We ran DFT-PBEsol on Ge₂Hf₃SiN₈ (Pm, no. 6) and found that its average distance between Si and its 4 nearest neighbours is 1.788 Å and its average distance between Hf and its 4 nearest neighbours is 2.038 Å.
When the (10-10) facet of Li-Ag compound LiAg (R-3m, no. 166) (5.9 Å thick) is calculated with DFT-PBEsol, the E_vac − E_F is 3.75 eV.
When neutral H at an interstitial site in Ba₂SbVO₆ (P4/mmm, no. 123) (30-atom supercell, elemental reference states) is calculated with vdW-DF-cx (remark: doubtful: it includes the strain energy of another functional's geometry), the formation energy is 0.42 eV.
When a free-standing 2D crystal of InSbSTe₂ (R3m, no. 160) (2-layer) is calculated with HSE06@PBE (remark: doubtful), the E_vac − E_CBM is 5.14 eV.
We ran DFT-r2SCAN on a neutral Te vacancy (site 3 of 3) in Hf₂ZrSe₃Te₃ (P3m1, no. 156) (36 atoms per supercell) and found that its N(E) within ~0.4 eV of E_F is 0.274 states/eV per atom.
When platinum palladium silicide (PtPdSi₂) (P2₁/m, no. 11) is calculated with PET-OMat-S (machine-learned potential), the bulk modulus B is 157 GPa.
We ran DFT-HSE06 on the (010) facet of scandium aluminum nitride (ScAlN₂) (C2/m, no. 12) (7.6 Å thick) and found that its computed smallest direct gap is 1.923 eV.
We ran r2SCAN+D3(BJ) on a free-standing 2D crystal of HfSSe (P2₁/m, no. 11) (3-layer) and found that its cleaving energy is 0.34 J/m^2.